Computed values

regular Al-O bonding site near the all-amorphous interface of Al$_{2}$O$_{3}$ on In$_{3}$GaZn$_{2}$O$_{8}$, 0.0 Å into the amorphous Al2O3 from interface 1, total charge 0, reaction: among the atoms of Al-O + HF, a step that breaks Zn-O, Zn-O, O-H, O-Al and Al-O and forms Ga-O, Zn-O, Zn-O, Zn-O, O-H and Al-O
functional: r2SCAN+rVV10
remark: one path at one site in one model; a more direct path may be much lower; may include a change elsewhere in the stack; not checked against measurements
forward barrier: 0.60 eV
reverse barrier: 0.79 eV

InGaZnO$_{4}$ quenched into the amorphous state at 270 K ps⁻¹, O atom (bonded to 2 Ga and 1 Zn; 1.57 Å from the defect) at interstitial H (charge -1; as a hydroxyl; nearest metals Ga at 2.3 Å, Ga at 2.6 Å, In at 2.9 Å, Ga at 2.9 Å and Zn at 3.0 Å)
functional: LAK on r2SCAN geometries
remark: such values missed their lab check; a learned potential made the glass; metals trap two of the electrons, and in HSE06 such forms are almost never as stable as charge +1; includes a lasting rearrangement of the glass
quadrupole coupling C_Q of ¹⁷O: -2.18 MHz

thermal atomic layer deposition of Ru on Ru(0001) from Ru(tmm)(CO)$_{3}$ and (CH$_{3}$)$_{3}$CNH$_{2}$, with the metal precursor dosed first, doses: 10 Pa for 2 s then 100 Pa for 10 s, with 5 s purges, tmm: trimethylenemethane
functional: a mean-field microkinetic model on rev-vdW-DF2 (worse than guessing on published processes)
remark: this model missed its lab check; the model has no sink for the precursor's carbon, so any that stays limits growth; no growth of Ru, with solid C favoured; that may be false, as this functional puts deposition too far uphill
net Ru growth per cycle (100 °C): 0.00 atoms/nm²
net Ru growth per cycle (200 °C): 0.00 atoms/nm²

regular Si-O bonding site near the all-amorphous interface of HfO$_{2}$ on SiO$_{2}$, 1.3 Å into the amorphous SiO2 from interface 1, total charge 0, reaction: Si-O + HF → Si-F + H-O
functional: HSE06
remark: one path at one site in one model; an end point may not be fully relaxed; not checked against measurements
energy of the final state relative to the neutral site alone and HF in the gas: 1.32 eV

clean TiN (100) facet, tricarbonyl(trimethylenemethane)ruthenium adsorbed on a full inhibitor layer of bis(dimethylamino)dimethylsilane (bound by SiMe2(NMe2)2 → SiC4H12N* + C2H6N*; 1.1 per nm²), 1.78 nm² supercell
functional: r2SCAN+rVV10
remark: its electronic state is in doubt
shortest distance from the molecule's O to the surface's Ti: 2.33 Å
height of the precursor's Ru above the undisturbed layer's top heavy atom: 2.1 Å
net Bader charge of the adsorbed molecule: -0.13 e

gas-phase reaction BiH2(OiPr) → BiH2(OH) + propene
functional: PBE0-D3(BJ)
remark: not checked against measurements
activation enthalpy at 298 K (one step): 232.7 kJ/mol
activation entropy at 298 K and 1 bar (one step): 8 J/(mol K)

a free-standing (110) film of 6 cation layers cut from tetragonal (P42/nmc) HfO2, indexed on a 3.6 × 3.6 × 5.2 Å cell, with 1 × (O replaced by 2 F) on each face per 26 Å² cell
functional: r2SCAN+rVV10
remark: not checked against measurements; it may have no barrier to the lower form; only metastable
change from the bulk in the spacing between cation layers 1 and 2 (counted from the face with the higher vacuum level): 2.4 %
change from the bulk in the spacing between cation layers 2 and 3 (counted from the face with the higher vacuum level): 0.1 %
change from the bulk in the spacing between cation layers 3 and 4 (counted from the face with the higher vacuum level): 0.5 %
change from the bulk in the spacing between cation layers 4 and 5 (counted from the face with the higher vacuum level): -0.3 %
change from the bulk in the spacing between cation layers 5 and 6 (counted from the face with the higher vacuum level): 2.7 %

gaseous BCl(NH2)2, name: diaminochloroborane
functional: B2GP-PLYP-D3(BJ)//ωB97X-D3(BJ)
remark: not checked against measurements
adiabatic ionization energy: 9.60 eV

MoSi$_{2}$ (I4/mmm), self-supporting film (orientation (001), thickness 3.13 nm), 24-atomic-layer slab, both surfaces Si-terminated, unrelaxed spacing of 1.29 Å to the subsurface Mo layer, T = 300 K, transport along [110]
functional: PBEsol on rescaled r2SCAN geometries
remark: not checked against measurements
ballistic conductance per width (Fermi level shifted by -0.2 eV): 7.88 G₀/nm
ballistic conductance per width (Fermi level shifted by -0.1 eV): 6.45 G₀/nm
ballistic conductance per width (Fermi level shifted by +0.1 eV): 8.78 G₀/nm
ballistic conductance per width (Fermi level shifted by +0.2 eV): 10.0 G₀/nm

V_O in amorphous In-Ga-Zn-O (In:Ga:Zn = 1:3:2 at. ratio), N = 168 atoms, sample 3
functional: r2SCAN
remark: a learned potential made the glass; not checked against measurements
long-range migration barrier from the deepest site (charge +2): 1.32 eV

wz-GaN with a cation-site Y concentration of 16.7%, (0001) film, biaxial strain ε = -2%, one Ga$_{40}$Y$_{8}$N$_{48}$ quasirandom cell, no domain walls
functional: r2SCAN
remark: not checked against measurements
piezoelectric constant e33: 0.84 C/m²
piezoelectric constant e31: -0.67 C/m²
piezoelectric constant e15: -0.48 C/m²
piezoelectric constant e31,f of a clamped film: -0.99 C/m²

β-Ga$_{2}$O$_{3}$, point defect N$_\text{O}$, O sublattice position coordinated by 3 Ga atoms, mean separation 1.91 Å, total spin magnetization 1 μB (charge state +4), 0 μB (charge state +3)
functional: r2SCAN
remark: it has rearranged away from the named sites; the same atoms are lower as another defect; one charge is never the lowest (negative U); the spin is unsure; such energies were too low in their lab check
vertical emission energy if radiative (electron capture at charge +4): 1.25 eV

gas-phase dissociation Ph → C6H4 (SMILES c1ccccc#1) + H, parent molecule: phenyl radical
functional: PBE0-D3(BJ)//ωB97X-D3(BJ)
remark: not checked against measurements
bond dissociation energy at 0 K: 3.77 eV

LuPt (Pnma), structure optimized with r2SCAN, axes chosen so that a > c > b
functional: HSE06 + Boltzmann transport with a constant relaxation time
remark: the same calculation in r2SCAN missed its lab check on Hall coefficients for a constant mean free path; a component's sign depends on the scattering that is assumed
ordinary weak-field Hall coefficient at 295 K (negative if electron-like) (field along a): 0.319 ×10⁻¹⁰ m³/C
ordinary weak-field Hall coefficient at 295 K (negative if electron-like) (field along b): 0.464 ×10⁻¹⁰ m³/C
ordinary weak-field Hall coefficient at 295 K (negative if electron-like) (field along c): 1.60 ×10⁻¹⁰ m³/C
ordinary weak-field Hall coefficient at 295 K (negative if electron-like) (averaged over directions): 0.793 ×10⁻¹⁰ m³/C

tetragonal P42/nmc ZrO$_{2}$ with Fe substituting 6.25% of the cation sites and charge-compensating vacancies on 1.56% of the O sites, fully relaxed Zr$_{30}$Fe$_{2}$O$_{63}$ supercell, one special quasi-random structure
functional: r2SCAN+rVV10
effective coordination number of Fe: 4.2
mean bond length of Fe: 1.950 Å
effective coordination number of Zr: 6.7
mean bond length of Zr: 2.152 Å
effective coordination number of O: 3.3
mean bond length of O: 2.140 Å

Zn_Ge substitutional impurity in free-standing monolayer GeS with a puckered honeycomb lattice
functional: HSE06
remark: a lower bound, as the guest's own compounds aren't counted; not checked against measurements
formation energy when neutral (Ge-rich, with Zn from hcp Zn): -0.74 eV
formation energy when neutral (S-rich, with Zn from hcp Zn): -1.19 eV